interstitial hydrogen in amorphous indium tin zinc oxide (In:Sn:Zn = 3:1:2), averaged over 3 sites with the hydroxyl O coordinated by 1 In and 2 Zn, EF at the CBM, referenced to ½H2; HSE06 (remark: a learned potential made the glass; not checked against measurements); E^f (q = +1) -0.91 eV
atomic Si adsorbed on Si-terminated NbSi2(10-12) precovered with 13.7 Si per nm², in-plane cell area 1.53 nm²; rev-vdW-DF2 (remark: this method missed its lab check on clean surfaces; the surface itself rearranges; the layer has a lower arrangement that the search missed); formation energy relative to SiH4(g) and H2(g) -0.15 eV; ΔE_ads relative to the clean surface (positive = weaker adsorption) 0.18 eV
H_O (one H on an O site) in amorphous In-Sn-Zn oxide with In:Sn:Zn = 1:1:1, site-averaged, EF at the CBM, relative to ½O2 and ½H2; r2SCAN (remark: a learned potential made the glass; not checked against measurements; some of its traps are shallow in r2SCAN, and may ionise in a larger cell; at some sites another trap is over 1 eV lower); E^f (q = -1) 5.08 eV
O vacancy near the interface of HfO2/SiO2 on Si(001) (model 2), 2.8 Å into the amorphous SiO2 from interface 3, the second interface of SiO2 with HfO2, at a site bonded to 2 Si, Fermi level at the VBM of Si, against O2 molecules; HSE06 (remark: one site in one model; the carrier is trapped on other atoms nearby; its rebonding leaves an atom further out short of a bond; the defect moves or rebonds away from this site; not converged with the cell's size; not checked against measurements); defect formation energy E_f for q = +1 7.43 eV
cyclo[C(CH2CH3)(SiH)CHCHCHCH]* on Co/Si-terminated CoSi2(110); RPBE//rev-vdW-DF2 (remark: the same calculation in rev-vdW-DF2 missed its lab check); energy of formation from CH4(g), SiH4(g) and H2(g) 8.08 eV
H_i at the SiO2/GaN interface for both polarities of GaN, 1.2 Å into the GaN from interface 1, the Ga face, (0001), of GaN against SiO2, bonded to 1 N at charge +1, bonded to 1 Ga at charge -1, Fermi level at the VBM of GaN, against H2 molecules; HSE06 (remark: one site in one model; its depth differs with its charge; not checked against measurements); defect formation energy E_f for q = -1 2.50 eV
SiHCl2 adsorbed on Si-terminated PtSi(011) (axes b < a < c) precovered with 4.4 PF3 per nm², in-plane cell area 1.58 nm²; RPBE//rev-vdW-DF2 (remark: the same calculation in rev-vdW-DF2 missed its lab check on clean surfaces; the surface itself rearranges; the layer rearranges into a higher form than its reference, and a lower one may exist; an adsorbed state may be short-lived; the layer has a lower arrangement that the search missed; the search may have missed a lower arrangement of the layer); energy of formation from HCl(g), SiH4(g) and H2(g) -0.59 eV; ΔE_ads relative to the clean surface (positive = weaker adsorption) 1.33 eV
near-interface oxygen vacancy in a-La2O3/a-SiO2, 1.8 Å into the amorphous La2O3 from interface 1, site bonded to 4 La, EF at the VBM of amorphous La2O3, vs. O2 molecules; HSE06 (remark: one site in one model; the defect moves or rebonds away from this site; not converged with the cell's size; a lower structure may be missing; not checked against measurements); defect formation energy E_f for q = +2 -2.31 eV
interstitial H near the interface of amorphous SiO2 on monolayer MoS2, 0.4 Å into the monolayer MoS2 from interface 2, bonded to 1 O at charge +1, bonded to 1 S at charge -1, Fermi level at the VBM of monolayer MoS2, against H2 molecules; HSE06+D3(BJ) (remark: one site in one model; not checked against measurements); defect formation energy E_f for q = 0 1.45 eV
CH2NH2 adsorbed on the ZrAl3(110) surface, D0₂₃ structure, Al-terminated; r²SCAN+rVV10//rev-vdW-DF2 (remark: the same calculation in rev-vdW-DF2 missed its lab check); energy of formation from CH4(g), NH3(g) and H2(g) 0.10 eV
adsorbed Pt(C2H5)F5 on Pt(111); rev-vdW-DF2 (remark: this method missed its lab check); formation energy taking Pt(s), CH4(g), HF(g) and H2(g) as the reference states 4.82 eV
interstitial O near the a-Al2O3/a-In3GaZn2O8 interface, 2.5 Å into the amorphous In3GaZn2O8 from interface 2, bonded to 1 Ga + 2 In + 1 Zn at charge +1, bonded to 3 In + 1 Zn at charge -2, Fermi level at the VBM of amorphous In3GaZn2O8, against O2 molecules; HISS (remark: one site in one model; not converged with the cell's size; not checked against measurements); defect formation energy E_f for q = -1 4.11 eV
interstitial H near the a-La2O3/a-HfO2 interface, in a-HfO2 3.8 Å from interface 1, bound to 1 O at charge +1, to 2 Hf + 2 La at charge -1, Fermi energy at the a-La2O3 valence-band edge, against the isolated H2 molecule; r2SCAN (remark: one site in one model; its depth differs with its charge; not checked against measurements); defect formation energy E_f for q = +1 -1.63 eV; defect formation energy E_f for q = -1 3.03 eV
H* on Ni-precovered, Al/Ni-terminated NiAl(110) (22.4 Ni*/nm²), in-plane cell area 0.94 nm²; r²SCAN+rVV10//rev-vdW-DF2 (remark: the same calculation in rev-vdW-DF2 missed its lab check on clean surfaces; may include the slab's own magnetism); formation energy referenced to gas-phase H2 -0.68 eV; ΔE_ads relative to the clean surface (positive = weaker adsorption) -0.23 eV
zinc on the hafnium site near the interface of a-HfO2 on a-InGa3Zn2O8, 1.7 Å deep into the amorphous HfO2 from interface 1, 6-fold coordinated by O, Fermi level at a-InGa3Zn2O8 VBM, hcp Zn and hcp Hf as references; HSE06 (remark: one site in one model; a hybrid's energy for a metal is a doubtful reference; not checked against measurements); defect formation energy E_f for q = 0 8.43 eV
CH2CH2OH adsorbed on Ru(0001) with a precoverage of 9.8 CO nm⁻², in-plane cell area 1.02 nm²; optB88-vdW//rev-vdW-DF2 (remark: the same calculation in rev-vdW-DF2 missed its lab check on clean surfaces); energy of formation from CH4(g), H2O(g) and H2(g) 1.14 eV; ΔE_ads relative to the clean surface (positive = weaker adsorption) -0.08 eV
CHOH adsorbed on Rh(211) precovered with 1.7 (MeCp) per nm², 1.78 nm² cell; r²SCAN+rVV10//rev-vdW-DF2 (remark: the same calculation in rev-vdW-DF2 missed its lab check on clean surfaces; the layer has a lower arrangement that the search missed; the slab's lower magnetic state isn't used); energy of formation from CH4(g), H2O(g) and H2(g) 0.71 eV
CuCp adsorbed on Al/Cu-terminated θ-CuAl2(101); optB88-vdW//rev-vdW-DF2 (remark: the same calculation in rev-vdW-DF2 missed its lab check); E_f [reference phases: Cu(s), CH4(g), H2(g)] 5.10 eV
CH2CHCHN(CH2)CH2 on Si-terminated NiSi2(111) with 7.8 O atoms per nm² preadsorbed, in-plane cell area 1.15 nm²; r²SCAN+rVV10//rev-vdW-DF2 (remark: the same calculation in rev-vdW-DF2 missed its lab check on clean surfaces; the surface itself rearranges; the layer rearranges into a lower form than its reference; an adsorbed state may be short-lived; the search may have missed a lower arrangement of the layer; may include a further rebuilding of the surface); energy of formation from CH4(g), NH3(g) and H2(g) 5.52 eV; ΔE_ads relative to the clean surface (positive = weaker adsorption) 0.05 eV
O-site vacancy in amorphous quaternary Al–Sn–Zn–O, Al:Sn:Zn = 1:2:4, site-averaged, EF at the CBM, relative to ½O2; HSE06 (relaxed in HSE06) (remark: a learned potential made the glass; not checked against measurements); E^f (q = +2) 3.92 eV; E^f (q = 0) 3.26 eV
trigonal Ni2Al3 (P-3m1), neutral Ni vacancy (V_Ni); r2SCAN (remark: not checked against measurements); formation energy referenced to bulk Ni 2.10 eV
adsorbed Ta atom on the Si-terminated TaSi2(10-12) surface precovered with 5.2 Cl atoms/nm², in-plane cell area 1.53 nm²; RPBE//rev-vdW-DF2 (remark: the same calculation in rev-vdW-DF2 missed its lab check on clean surfaces; the surface itself rearranges); formation energy against Ta(s) 1.50 eV; ΔE_ads relative to the clean surface (positive = weaker adsorption) 0.76 eV
interstitial H near the interface of SiO2 on Ge(001), 1.0 Å into the amorphous SiO2 from interface 2, bonded to 1 O at charge +1, bonded to 1 Ge at charge -1, Fermi level at the VBM of Ge, against H2 molecules; HSE06 (remark: one site in one model; the H stays a proton, with its electrons on the stack's own atoms; not checked against measurements); defect formation energy E_f for q = 0 1.09 eV
O interstitial defect in a low-density amorphous InGaZnO4 network (5.53 g cm⁻³), site hosting a peroxide anion at net defect charge 0, cation–O distances 1.94 Å (Ga) and 2.19 Å (In) for one atom, 2.02 Å (Ga) and 2.14 Å (In) for the other, electron chemical potential at the CBM, ½O2 reference state; HSE06 (remark: a learned potential made the glass; not checked against measurements, and a related check on crystals missed; one site in one model); E^f (q = 0) 0.90 eV; E^f (q = -2) -1.36 eV
a Si vacancy near the interface of Si3N4 on Si(001), 9.3 Å into the Si from interface 1, at a site bonded to 4 Si, Fermi level at the VBM of Si, against Si; HISS (remark: one site in one model; the defect moves or rebonds away from this site; not checked against measurements); defect formation energy E_f for q = -1 5.49 eV
H interstitial near the SiO2/4H-SiC(1-100) interface, interface 2, 1.8 Å into a-SiO2, charge +1: bonded to 1 O, charge -1: bonded to 1 O, EF at VBM of 4H-SiC, against gas-phase H2 molecules; HISS (remark: one site in one model; involves a charge that breaks a bond of the interface's own; the H stays a proton, with its electrons on the stack's own atoms; not checked against measurements); defect formation energy E_f for q = 0 -0.16 eV; defect formation energy E_f for q = -1 1.82 eV
Ge on Si's site near the interface of pseudomorphic Si0.75Ge0.25 on Si(001), 7.5 Å into the Si from interface 1, at a site bonded to 4 Si, Fermi level at the VBM of Si0.75Ge0.25, against Ge and Si; HISS (remark: one site in one model; not checked against measurements); defect formation energy E_f for q = 0 0.01 eV
gallium vacancy in the vicinity of the interface between a pseudomorphic Al0.25Ga0.75N layer and GaN(0001), 4.2 Å into the GaN from interface 2, the N face, (000-1), of GaN against Al0.25Ga0.75N, at a site bonded to 4 N, Fermi level at the VBM of GaN, against α-Ga; r2SCAN (remark: one site in one model; not checked against measurements); defect formation energy E_f for q = 0 7.45 eV; defect formation energy E_f for q = -1 8.39 eV; defect formation energy E_f for q = -2 9.74 eV; defect formation energy E_f for q = -3 11.49 eV
F on O's site in amorphous In-Ga-Zn oxide (In:Ga:Zn = 1:4:1), at an O site originally bonded to Ga at 1.87 Å, Ga at 2.10 Å, In at 2.18 Å, Fermi level at the conduction band minimum, against ½F2 and ½O2; HISS (remark: a learned potential made the glass; not checked against measurements; one site in one model); E^f (q = +1) -1.49 eV
interstitial O in amorphous In-Ga oxide (In:Ga = 1:1), at a site where it rests at charge 0 as a peroxide ion, with O bonded to Ga at 1.90 Å, In at 2.18 Å, In at 2.53 Å, and O bonded to In at 2.13 Å, In at 2.43 Å, Fermi level at the conduction band minimum, against ½O2; HISS (remark: a learned potential made the glass; not checked against measurements, and a related check on crystals missed; a single hole may be bound too weakly; one site in one model; a lower form of another sort isn't counted); E^f (q = -1) 0.16 eV
CHOH adsorbed on Mo(321) with a precoverage of 2.7 CH2CHCH2 nm⁻², in-plane cell area 1.11 nm²; r²SCAN+rVV10//rev-vdW-DF2 (remark: the same calculation in rev-vdW-DF2 missed its lab check on clean surfaces); energy of formation from CH4(g), H2O(g) and H2(g) 1.22 eV; ΔE_ads relative to the clean surface (positive = weaker adsorption) 0.19 eV
interstitial O in amorphous In2O3, at a site where it rests at charge 0 as a peroxide ion, with O bonded to In at 2.16 Å, In at 2.22 Å, and O bonded to In at 2.11 Å, In at 2.33 Å, In at 2.53 Å, Fermi level at the conduction band minimum, against ½O2; r2SCAN (remark: a learned potential made the glass; not checked against measurements, and a related check on crystals missed; one site in one model); E^f (q = -2) -0.48 eV